Calculated properties

According to r2SCAN, a neutral Cd-on-Te antisite (site 3 of 3) in CdHgSTe (P3m1) (36-atom cell, from the pure elements) has a formation energy of 2.30 eV.

At the HSE06 level, the neutral C_i defect in La2ZnSi (P21/m) (32-atom cell, from the pure elements) (remark: doubtful: it includes the strain energy of another functional's geometry) shows a formation energy of 0.70 eV.

At the r2SCAN level, the neutral Y_Al defect (site 2 of 3) in CaY2Al9 (R-3m) (48-atom cell, from the pure elements) shows a formation energy of 0.03 eV.

At the r2SCAN level, the neutral V_Zr defect (site 1 of 2) in Zr3Cr2N5 (C2/m) (30-atom cell, from the pure elements) shows a formation energy of 2.05 eV.

At the MACE-MPA-0 (machine-learned potential) level, the neutral H_i defect in MgZrGe2O7 (C2) (33-atom cell, from the pure elements) shows a formation energy of 1.97 eV.

According to rev-vdW-DF2, the neutral V_Pt defect in Pt2SSe (P-4m2) (32-atom cell, from the pure elements) has a formation energy of 1.14 eV.

According to r2SCAN, the neutral B_i defect in Pt2Cu3 (C2/m) (30-atom cell, Pt-rich) has a formation energy of 0.64 eV.

According to r2SCAN, the neutral Ba_i defect in BaIrRhB2 (I-4m2) (25-atom cell, from the pure elements) has a formation energy of 4.15 eV.

At the optB88-vdW level, a neutral C interstitial in VTaC2 (P3) (36-atom cell, from the pure elements) (remark: doubtful: it includes the strain energy of another functional's geometry) shows a formation energy of -0.02 eV.

At the PET-OMat-S (machine-learned potential) level, a neutral Zn vacancy in MnZnSnSe4 (Imma) (28-atom cell, from the pure elements) shows a formation energy of 0.86 eV.

At the MACE-MPA-0 (machine-learned potential) level, a neutral Ba vacancy (site 2 of 2) in Ba6Pt2PdAu (R3) (30-atom cell, from the pure elements) shows a formation energy of 2.27 eV.

According to r2SCAN, the neutral Ag_In defect in Ca2AgIn (Fm-3m) (32-atom cell, from the pure elements) has a formation energy of 0.48 eV.

According to MACE-MPA-0 (machine-learned potential), a neutral La vacancy (8-fold site) in La2Pt3PdSn2 (P3m1) (32-atom cell, from the pure elements) has a formation energy of 4.30 eV.

According to LDA, a neutral Ir vacancy in NaIrS2 (P-3m1) (36-atom cell, from the pure elements) (remark: doubtful: it includes the strain energy of another functional's geometry) has a formation energy of 2.34 eV.

At the PBEsol level, the neutral Rb_i defect in β-RbSiH3 (30-atom cell, from the pure elements) shows a formation energy of 1.55 eV.

At the SevenNet-0 (machine-learned potential) level, the neutral Ca_Ba defect in BaCaZnS3 (Cmcm) (36-atom cell, from the pure elements) shows a formation energy of 0.76 eV.

According to PET-OMat-S+D3(BJ) (machine-learned potential), the neutral V_Se defect in Sb2SeTe2 (P21/m) (40-atom cell, from the pure elements) has a formation energy of 1.50 eV.

At the r²SCAN+SOC level, the neutral Ca_Pt defect (next to 6 Ca and 3 Ge) in CaPtGe (P31m) (27-atom cell, from the pure elements) shows a formation energy of 3.05 eV.

According to vdW-DF3-opt1, the neutral Sc_i defect in Sc6Sb2P (P-62m) (27-atom cell, from the pure elements) (remark: doubtful: it includes the strain energy of another functional's geometry) has a formation energy of 2.71 eV.

At the HSE06+D3(BJ) level, a neutral Ar interstitial in Y2H2BrI3 (P3m1) (32-atom cell, from the pure elements) (remark: doubtful: it includes the strain energy of another functional's geometry) shows a formation energy of 1.51 eV.

At the PBEsol level, the neutral Hf_Y defect (site 1 of 2) in CaY2HfP4 (P2/m) (32-atom cell, from the pure elements) shows a formation energy of 1.02 eV.

According to PBEsol, the neutral V_Fe defect (next to 6 Co and 6 Ni) in Fe2Co2PtNi3 (Pmm2) (32-atom cell, from the pure elements) has a formation energy of 2.39 eV.

At the MACE-MPA-0 (machine-learned potential) level, a neutral Pd vacancy (site 3 of 5) in ZrTiPd14 (P4/mmm) (32-atom cell, from the pure elements) shows a formation energy of 1.38 eV.

At the HSE06 level, the neutral S_i defect in Ti3InS6 (P-3m1) (30-atom cell, from the pure elements) (remark: doubtful: it includes the strain energy of another functional's geometry) shows a formation energy of -0.22 eV.

According to PBEsol, the neutral V_Cu defect in Pt9Cu3B5 (P-62m) (34-atom cell, from the pure elements) has a formation energy of 0.58 eV.

At the PBEsol level, a neutral As interstitial in MnTi3C2As2 (P3m1) (32-atom cell, from the pure elements) shows a formation energy of 6.03 eV.

At the optPBE-vdW level, a neutral H interstitial in ScCoZn (P31m) (27-atom cell, from the pure elements) (remark: doubtful: it includes the strain energy of another functional's geometry) shows a formation energy of -0.35 eV.

At the HSE06 level, the neutral Pt_Ag defect in Pt3Ag (C2/m) (36-atom cell, Ag-rich) (remark: doubtful: it includes the strain energy of another functional's geometry) shows a formation energy of 0.25 eV.

According to MACE-MPA-0 (machine-learned potential), a neutral Hg vacancy (site 3 of 3) in Hg3Zn5S8 (Pm) (32-atom cell, from the pure elements) has a formation energy of 1.73 eV.

At the MACE-MPA-0 (machine-learned potential) level, the neutral V_Au defect in RbKAuP (Amm2) (32-atom cell, from the pure elements) (remark: doubtful: it relaxed to a cell whose proportions differ from the given one's by over 8%) shows a formation energy of 1.66 eV.

According to PET-MAD-S 1.6 (machine-learned potential), the neutral V_Sn defect in Ba2Ag4SnGe3 (P-4m2) (40-atom cell, from the pure elements) has a formation energy of 0.95 eV.

According to HSE06, a neutral Ti-on-Au antisite in Ti3AuN2 (P63/mmc) (48-atom cell, from the pure elements) (remark: doubtful: it includes the strain energy of another functional's geometry) has a formation energy of 0.14 eV.